Simulation summary

the ordered HgSe0.25S0.75 (100) surface in Pmn21 was studied in r²SCAN+rVV10, where its surface energy equals 0.28 J/m².
the rhombohedral trinickel carbide (11-26) surface (spin-paired calculation) was studied in DFT (r2SCAN), where its surface energy equals 2.18 J/m².
The (130) surface of Hf3AlO in Cmcm was studied in DFT (PBEsol), where its surface energy equals 1.76 J/m².
The (001) surface of La4O4TeS2 in Amm2 was studied in DFT (r2SCAN) (remark: may be polar), where its surface energy equals 0.81 J/m².
Within DFT (r2SCAN), a (110) slab of hafnium titanium antimonide (HfTiSb) in I4/mmm is found to have a surface energy of 1.44 J/m².
Within DFT (r2SCAN), a (10-1) slab of nickel copper boride (Ni2CuB) in C2/m (spin-paired calculation) is found to have a surface energy of 2.15 J/m².
Within DFT (r2SCAN), a (111) slab of thorium cadmium carbide (Th3Cd2C) in P4132 is found to have a surface energy of 1.07 J/m².
Within DFT (r2SCAN), a (001) slab of cobalt zinc silicide (Co2ZnSi) in P4/mmm is found to have a surface energy of 2.09 J/m².
the NiAs-type aluminium phosphide (11-24) surface was studied in DFT (r2SCAN), where its surface energy equals 0.73 J/m².
Within r²SCAN+U, the pyrochlore Y2Mn2O7 (111) surface (remark: may be polar) is found to have a surface energy of 1.46 J/m².
A (111) slab of rubidium copper bromide (RbCuBr2) in C2/c was studied in r²SCAN+rVV10, where its surface energy equals 0.21 J/m².
Within r²SCAN+rVV10, a (123) slab of copper magnesium tin sulfide (Cu2MgSnS4) in I-4 (remark: may be polar) is found to have a surface energy of 0.73 J/m².